DFT results

| Formula | System | Theory | Remark | Length of the jump through the saddle point [Å] | Maximum displacement of any glass atom between the initial and final states of the hop [Å] | ΔE‡ for that one hop from the shallower to the deeper site (coarser settings) [eV] | ΔE‡ for that one hop from the deeper to the shallower site (coarser settings) [eV] |
|---|---|---|---|---|---|---|---|
| TiSi2O6 (amorphous) | one CH4 molecule, at one cell's bottleneck, in a ring of 1 Ti, 7 Si and 8 O atoms, centred 1.74 Å from the nearest atom of the undisturbed glass, closest contact H to O 2.19 Å | r²SCAN+rVV10 | a learned potential made the glass | 6.2 | 0.7 | 1.57 | 1.73 |